Calculated properties

[PBE0] Sr5Ca2Hf7(BO3)14 (No. 2): volume = 11.9 Å³ per atom
[DFT (r2SCAN)] ZrFe2Co2Al8 (No. 129): maximum atomic magnetic moment μ_max = 2.16 μB, saturation magnetic polarisation Js = 0.00 T, unsigned degree of spin polarisation at EF = 0.00 %, energy of the lowest non-ferromagnetic order relative to the ferromagnetic state = -7 meV per magnetic atom
[DFT (r2SCAN)] Mg6As (No. 123): formation energy from the elements = -0.11 eV/atom
[DFT (r2SCAN)] SrCa2In2N4 (P21/m): magnetic moment per atom = 0.00 μB per atom
[DFT (r2SCAN)] ScFeRu2 (No. 225): B0 = 185 GPa
[r2SCAN+rVV10] LuVBi2 (C2/m): density = 10.23 g cm⁻³, energy above the lowest-energy combination of other phases = 53 meV atom⁻¹, cohesion energy = 4.08 eV/atom, total density of states (TDOS) at EF = 0.21 per eV per atom
[r2SCAN+rVV10] InSn2Sb (No. 59): formation energy from the elements = -0.06 eV/atom
[r2SCAN+rVV10] Cr2Se2IBr (No. 25) (remark: the magnetic order is undecided): maximum atomic magnetic moment μ_max = 2.94 μB, saturation magnetic polarisation Js = 0.46 T, energy of the lowest non-ferromagnetic order relative to the ferromagnetic state = 0.0 meV per magnetic atom
[r2SCAN+U] HgNi3O4 (No. 164): formation energy from the elements = -1.02 eV/atom
[r2SCAN+rVV10] ScGe3As5 (No. 11): theoretical energy gap = 0.00 eV
[r2SCAN+U] SrMnO2(SO4) (No. 11): magnetic moment per atom = 0.00 μB per atom
[DFT (r2SCAN)] TiIn2Sn (No. 51): magnetic moment per atom = 0.00 μB per atom
[DFT (r2SCAN)] ZrTi2Cr3Ge3 (Amm2): magnetic moment per atom = 0.62 μB per atom
[r2SCAN+U] CuMg4O5 (I4/m): volume = 9.3 Å³ per atom
[DFT (r2SCAN)] Ta4Mn5CoAl2 (C2/m), (31-1) surface: surface energy = 2.59 J m⁻²
[DFT (r2SCAN)] CrRu4Ga3 (I4/mmm): theoretical energy gap = 0.00 eV
[DFT (r2SCAN)] Ta2Ga4Ge (No. 63), nonmagnetic calculation: volume = 15.8 Å³ per atom
[hybrid DFT (HSE06)] calcium borohydride (No. 118): theoretical lowest direct bandgap = 7.22 eV
[r2SCAN+U+rVV10] Bi2FeO5 (No. 36): volume = 14.0 Å³ per atom
[DFT (r2SCAN)] Fe6Be27B4 (No. 166): modulus of rigidity = 162 GPa, modulus of elasticity = 363 GPa
[r2SCAN+rVV10] ZrSe2 (R-3m): magnetic moment per atom = 0.00 μB per atom
[r2SCAN+rVV10] ZrSeS (No. 10): density = 4.60 g cm⁻³, energy above the lowest-energy combination of other phases = 3 meV atom⁻¹, cohesion energy = 5.58 eV/atom
[DFT (r2SCAN)] Ag2SiO3 (Aem2): formation energy from the elements = -1.50 eV/atom
[DFT (r2SCAN)] CrNi2Ir (Imma): magnetic moment per atom = 0.35 μB per atom